1. α-cristobalite SiO2(101) with 4.9 single silanols per nm², band of the O-H stretch of weakly hydrogen-bonded OH bonded to Hf and Si (one mode per cell) at the reacting site after the step O-HfCl3* + tBuOH → O-HfCl2(OtBu)* + HCl (earlier: HfCl4 binds at O-H and loses Cl as HCl), 1.6 nm² cell: rev-vdW-DF2 (remark: not checked against measurements; the product may have lower forms) infrared intensity (per cell, field normal to the surface) 0.8 km/mol